Computed values

According to r²SCAN, LiMgScTeO6 (space group P1) has a density of 4.41 g/cm³, an energy above competing phases of 17 meV/atom and a cohesive energy of 5.08 eV/atom.
According to r²SCAN, Sc5Au3Ag2O10 (space group C2/m) has a net moment of 0.00 μB/atom.